| Formula | Space group | Theory | Result |
|---|---|---|---|
| Rh2Zn | C2/m | r2SCAN | mean Bader charge (Rh) -0.22 e; mean Bader charge (Zn) 0.45 e |
| FeGeAsO | P4/nmm | r2SCAN+rVV10 | mean Bader charge (Fe) 1.34 e; mean Bader charge (Ge) 0.30 e; mean Bader charge (As) -0.31 e; mean Bader charge (O) -1.33 e |
| TeSe5 | C2 | r2SCAN+rVV10 | mean Bader charge (Te) 0.37 e; mean Bader charge (Se) -0.07 e |
| InNbO4 | Pnc2 | r2SCAN | mean Bader charge (In) 2.04 e; mean Bader charge (Nb) 2.87 e; mean Bader charge (O) -1.23 e |
| La7Ru3 | Pnma | r2SCAN | mean Bader charge (La) 0.86 e; mean Bader charge (Ru) -2.01 e |
| RbNa(SH)2 | I4/m | r2SCAN | mean Bader charge (Rb) 0.82 e; mean Bader charge (Na) 0.86 e; mean Bader charge (H) -0.05 e; mean Bader charge (S) -0.79 e |
| Pt3Cu3Ga2 | Pmmm | r2SCAN | mean Bader charge (Pt) -0.72 e; mean Bader charge (Cu) 0.23 e; mean Bader charge (Ga) 0.75 e |
| Sc3RhAg2 | Cmmm | r2SCAN | mean Bader charge (Sc) 1.55 e; mean Bader charge (Rh) -1.95 e; mean Bader charge (Ag) -1.36 e |